Task: estimate the PET-MAD-S 1.6 (machine-learned potential) result for Pb4GeSe5 in I4.
Answer: E$_{form}$ -0.57 eV atom⁻¹

Task: estimate the MACE-MPA-0+D3(BJ) (machine-learned potential) result for HfMnIrGe (hafnium manganese iridium germanide) in F$\bar{4}$3m.
Answer: E$_{form}$ -0.44 eV atom⁻¹

Q: What does DFT (r2SCAN) give for Sc$_3$Au$_2$In intermetallic in P4/mmm?
A: The E$_{form}$ is -0.77 eV atom⁻¹.

Task: estimate the HSE06+D3(BJ) result for Cd$_2$Al$_2$S$_4$Se in P$\bar{3}$m1 (remark: doubtful: it includes the strain energy of another functional's geometry).
Answer: E$_{form}$ -0.97 eV atom⁻¹